Compound  Space group  Case  Functional  Remark  Result
gaseous Pd(allyl)(OH)⁺  -  doublet, cation of: (allyl)(hydroxo)palladium  ωB97X-D3(BJ)  -  min. Pd-C distance (centre to ligand) 2.146 angstrom; largest Pd–C separation between centre and ligand 2.192 angstrom; Pd–O distance 1.864 angstrom; O-Pd-allyl angle 178 degrees
bare (111)-oriented copper surface  -  C atom (bonded to 2 H, O and C) of intact adsorbed EtOH, coverage 1.14 per nm²  r²SCAN ΔSCF on r²SCAN+rVV10 geometries  not checked against measurements  initial-state part of the C 1s shift (relative to C bonded to 2 H, O and C in gaseous EtOH, after adding the adsorbate-free surface's work function) 1.40 eV
GaAs  F-43m  Mn on Ga's site at the extrinsic stacking fault on (111), charge -1  r²SCAN (VASP)  not checked against measurements; uncertain by about 0.005 eV from the potential step across the fault  dopant segregation energy at the site closest to the fault plane, taken from the side of the polar fault with the lower dopant energy, negative values meaning segregation is favored 0.000 eV; minimum segregation energy over sites near the planar fault, for the side of the polar fault on which the defect has the lower energy, negative if bound to the fault -0.021 eV
La dopant on the Hf site at the 180° (010) domain wall in orthorhombic Pca2_1 Hf0.5Zr0.5O2  -  with the tetragonal pattern kept and the polar layers in register, cations ordered in planes that alternate along c, charge -1, defect at (0, 0, 0) of the non-polar parent's cell, one defect per 53 Å² of wall, wall moving with oxygen staying in its cation tetrahedron  r²SCAN on r²SCAN+rVV10 geometries  not checked against measurements; the wall slides freely from some places; a well on the path isn't counted; uncorrected for its images' field, which can attract the wall  overall energy barrier for the domain wall to pass the defect, easier direction 0.335 eV; ΔE_barrier for the DW to pass the defect, overall, harder direction 0.500 eV
amorphous Ga2O3  -  O atom (bonded to 3 Ga; to 4 Ga without the defect; 3.20 Å from the defect) at interstitial H (charge -1; as a hydroxyl; nearest metals Ga at 2.0 Å, Ga at 2.5 Å, Ga at 2.5 Å, Ga at 3.1 Å and Ga at 3.7 Å)  r2SCAN  not checked against measurements; a learned potential made the glass; metals trap two of the electrons, and in HSE06 such forms are almost never as stable as charge +1; without the cell's charged background, about 0.2 eV higher per unit of positive charge; with the core hole its sign may differ  ΔEB(O 1s, initial state) with respect to the pristine-film O average 0.41 eV; ΔEB(O 1s, initial state) with respect to the same site in the defect-free cell -0.28 eV
isolated neutral Be–N atom pair  -  lowest electronic state found, relative to the separate atoms  scalar-relativistic CCSD(T)  not checked against measurements  E_int at R = 0.6 Å 55.05 eV; E_int at R = 0.7 Å 35.82 eV; E_int at R = 0.8 Å 21.74 eV; E_int at R = 0.9 Å 11.73 eV; E_int at R = 1 Å 5.682 eV; E_int at R = 1.1 Å 2.257 eV
bare RuAl (110) substrate  -  surface Ru atom (bonded to 6 Al and 4 Ru, and to F of the adsorbate; level with the adsorbate-free surface's top heavy atom) beside reacted ClF3 (split into Cl (on Al and Ru), F (on Al and Ru) and 2 × F (on Al)), coverage 1.00 per nm²  r²SCAN+rVV10  other products may be lower  min. Ru-Al bond distance 2.48 angstrom; longest Ru–Al bond length 2.75 angstrom; shortest Ru–Ru bond length 2.71 angstrom; longest Ru-Ru bond distance 3.22 angstrom; length of the Ru-F bond to the adsorbed species 2.43 angstrom
polar orthorhombic (Pca21) Hf0.5Zr0.5O2 with Ti on 3.12% of the cation sites  -  stress-free, one quasi-random Zr16Hf15TiO64 cell, uniform polarization reversal with the polar and spacer layers swapping roles  r²SCAN+rVV10  another path to the same state is lower  volume per cation site at the transition state 35.60 Å³; computed energy band gap (at the transition state) 3.88 eV
a bilayer of WSSe (S-W-Se from the bottom) on MoSSe (S-Mo-Se from the bottom) sliding from AbA BcB to AbA CaC stacking  -  sites lettered from the bottom, anions in capitals, strained to a common lattice  LDA  not checked against measurements  in-plane lattice parameter a 3.186 angstrom; change in the electrostatic potential step (top vacuum minus bottom vacuum) 151.2 mV; switchable vertical polarization in 2D (half the absolute difference in areal dipole density between the two states) 0.670 pC/m; sliding barrier (out of AbA BcB stacking) 22.87 meV per unit cell; sliding barrier per area (out of AbA BcB stacking) 2.601 meV/Å²; sliding barrier Eb from the AbA CaC state 14.48 meV per unit cell
gaseous SnMe2(vinyl)  -  name: dimethyl(vinyl)tin  ωB97X-D3(BJ)  -  zero-point energy correction 3.095 eV
gas-phase ion-pair formation e⁻ + HfMe2 → HfMe⁺ + CH3⁻ + e⁻  -  -  CCSD(T)//ωB97X-D3(BJ)  not checked against measurements; the spin-orbit correction may lower a closed shell slightly too much  thermodynamic threshold (T = 0 K) 9.46 eV
substitutional W at a top-layer Al site of the Al/Rh-terminated RhAl(110) surface  -  -  rev-vdW-DF2  -  W z-coordinate relative to the top atoms of the clean slab (positive towards vacuum) -0.10 angstrom; off-center displacement of W 0.10 angstrom; shortest d(W–Rh) 2.58 angstrom; shortest d(W–Al) 3.00 angstrom; Bader net atomic charge Q(W) 0.73 e; maximum displacement of the host atoms 0.11 angstrom